DFT results

gaseous NO, name: nitric oxide by ωB97X-D3(BJ) -> charge on the N atom from Hirshfeld population analysis (HPA) 0.02 e, charge on the O atom from Hirshfeld population analysis (HPA) -0.02 e, N Hirshfeld spin population 0.65, O Hirshfeld spin population 0.35
Cu substituting for Ni at the (110) twin boundary in MnP-type NiSi, most stable site, one solute atom per 0.68 nm² by r2SCAN -> smallest Cu-Si spacing around the Cu solute 2.35 angstrom, smallest Cu-Ni spacing around the Cu solute 2.59 angstrom, Bader charge of the copper solute -0.13 e, Voronoi volume V$_{V}$ of solute Cu 12.3 Å^3
gas-phase dissociation BF3(PMe3) → BF3 + PMe3 by r²SCAN-D4//ωB97X-D3(BJ) (remark: not checked against measurements) -> bond dissociation energy (BDE) at 0 K 0.77 eV
bare (100)-oriented MgO substrate, etch step COF2(g) → COF (on 1 Mg and 1 O) + F (on 2 Mg) (COF2 breaking its C-F bond), cell area 1.41 nm² by HSE06-D3(BJ)//r²SCAN+rVV10 (remark: the saddle covers only a later part of the step; the saddle may be that of another motion) -> calculated energy gap E$_{g}$ of the thin slab with its surface states at the transition state 4.77 eV
[Zr(NCS)(OH)$_{3}$(H$_{2}$O)$_{2}$](aq), distorted octahedral, singlet, ligand bound by 1 N; ligand, in any protonation state: thiocyanate by ωB97M-V/SMD//B3LYP-D4 with no outer waters -> IAO net charge q(Zr) 1.68 e, IAO charge on the NCS ligand -0.68 e, average IAO charge per hydroxide ligand -0.45 e, mean q$_{IAO}$ per H₂O ligand 0.17 e, q$_{IAO}$(most positive H) 0.438 e
wet-etch step in which aqueous HF$_{2}$⁻ cleaves the SiC or SiCO model cluster Si(CH$_{2}$SiH$_{3}$)$_{2}$(OH)-CH$_{2}$SiH$_{3}$ at the Si-C bond, 1 M etchant, 3 more waters treated explicitly, associative channel by r²SCAN-D4/SMD//B3LYP-D4 (remark: this method missed its lab check; the change with temperature is unreliable) -> common logarithm of the transition-state theory (TST) rate per bond per second in 1 molar etchant at 80 °C -10.5
aqueous conversion of [Si(C3H2O4)2(OH)(H2O)]⁻ (octahedral, singlet, ligand bound by 4 carboxyl O) to [Si(C3H2O4)(C3H3O4)(OH)2]⁻ (trigonal bipyramidal, singlet, ligand bound by 3 carboxyl O, protonated at carboxyl O), balanced by liquid water; ligand, in any protonation state: malonate by LC-ωPBE-D3(BJ)/SMD//B3LYP-D4 with no outer waters (remark: not checked against measurements) -> standard Gibbs energy change at 25 °C -9.3 kJ/mol
amorphous SiO2 with one OH group to six Si (modelled as Si36O75H6), one CO molecule, at one cell's bottleneck, in a ring of 6 Si and 6 O atoms, centred 1.93 Å from the nearest atom of the undisturbed glass, closest contact C to O 2.47 Å by rev-vdW-DF2 on r²SCAN+rVV10 geometries (remark: not checked against measurements; the glass is a bond-switching model) -> percolation barrier for permeation through the glass, measured from the free gas 1.39 eV, diffusion barrier (highest point on the lowest-barrier path through the glass, relative to the lowest-energy site) 1.65 eV
Lu$_{5}$Pt$_{3}$ (space group P6$_{3}$/mcm), r2SCAN lattice parameters and atomic positions by r2SCAN -> a-axis ρ₀λ figure of merit in the constant-mean-free-path approximation 24.3 ×10⁻¹⁶ Ω m², c-axis ρ₀λ figure of merit in the constant-mean-free-path approximation 12.5 ×10⁻¹⁶ Ω m², ratio λ/⟨σ⟩ of mean free path to direction-averaged conductivity (constant λ) 18.5 ×10⁻¹⁶ Ω m²
CH$_{4}$ on (110)-oriented tetragonal MoSi$_{2}$ with a mixed Mo/Si terminating layer by detailed balance with unit sticking on r²SCAN+rVV10//rev-vdW-DF2 (remark: the same calculation in rev-vdW-DF2 missed its lab check on binding energies) -> log10 of the desorption rate constant in s⁻¹ at 200 °C 11.0, log10 of the desorption rate constant in s⁻¹ at 300 °C 11.3, log10 of the desorption rate constant in s⁻¹ at 400 °C 11.5
amorphous SiO2 with 4.1 OH per nm², band of the bend of CH bonded to two C and Hf (mixed with the C-C stretch of CH bonded to two C and Hf; the 2nd highest in wavenumber of 5 such; 2 modes per cell) at the reacting site before the step O-H* + O-Hf(C5H5)(NMe2)2* → (O)2Hf(C5H5)(NMe2)* + HNMe2 (earlier: HfCp(NMe2)3 binds at O-H and loses NMe2 as HNMe2), 1.5 nm² cell by r²SCAN+rVV10 (remark: not checked against measurements; one small patch, and a learned potential made the glass) -> IR intensity per cell with the field normal to the surface 1.5 km/mol
gas-phase ion-pair formation e⁻ + RhCp(PMe3) → Rh(PMe3)⁺ + Cp⁻ + e⁻ by r²SCAN-D4//ωB97X-D3(BJ) (remark: not checked against measurements; a ground state's spin is unsure) -> thermochemical threshold at 0 K 7.45 eV
F + Sn system (two neutral atoms in free space), lowest state identified, spin-unrestricted SCF by scalar-relativistic r²SCAN -> mean-square total spin ⟨S²⟩ at a distance of 0.5 Å 3.76, mean-square total spin ⟨S²⟩ at a distance of 0.6 Å 0.75, mean-square total spin ⟨S²⟩ at a distance of 0.7 Å 0.76, mean-square total spin ⟨S²⟩ at a distance of 0.8 Å 0.76, mean-square total spin ⟨S²⟩ at a distance of 0.9 Å 3.75, mean-square total spin ⟨S²⟩ at a distance of 1 Å 3.75
aqueous cleavage of the Si-H bond of Si(SiH3)(CH3)(OH)-H (a cluster model of silicon with carbon) by OH⁻, 1 M etchant, 3 more waters treated explicitly, associative channel by PBE0-D3(BJ)/SMD//B3LYP-D4 (remark: this method missed its lab check) -> Gibbs energy change ΔG for forming the prereaction complex from the separated reactants at 25 °C -8.5 kJ/mol, G$_{rel}$ of the 1st TS (forming Si–O bond, 25 °C, zero at separated reactants) 49.9 kJ/mol, free energy of the adduct intermediate relative to the isolated reactants at 25 °C 34.7 kJ/mol, free energy of the second transition state (Si–H bond breaking with 2 hydrogen transfers) with respect to the isolated reactants at 25 °C 48.7 kJ/mol, Gibbs free energy of the product complex relative to the separated reactants at 25 °C -75.6 kJ/mol
SiGe (F-43m) with Bi replacing 3.7% of the Ge atoms (8.7×10²⁰ cm⁻³), long-range-ordered alloy, regularly spaced neutral dopants, constrained to the pristine r2SCAN cell, no SO coupling by TASK on r²SCAN geometries (remark: not checked against measurements) -> E$_{F}$ − E$_{CBM}$ 0.260 eV
wurtzite GaN with La on 16.7% of the cation sites, (0001) film at -1% biaxial strain, one quasi-random Ga40La8N48 cell by r2SCAN (remark: the same calculation in r2SCAN+rVV10 missed its lab check) -> ε$_{∞}$ perpendicular to c 6.13, ε∞ (E ∥ c) 6.29